Calculated properties

Task: estimate the LAK on r2SCAN geometries result for an O atom (bonded to 1 Ga and 3 Zn; 3.25 Å from the defect) at an O vacancy (charge 0; the missing O was bonded to 1 In, 1 Ga and 2 Zn; nearest metals In at 1.6 Å, Zn at 1.8 Å, Ga at 2.3 Å, Zn at 2.8 Å and Ga at 3.4 Å) in a-InGaZnO4 obtained at a quenching rate of 270 K ps⁻¹ (remark: such values missed their lab check; a learned potential made the glass).
Answer: quadrupole coupling C_Q of ¹⁷O -3.28 MHz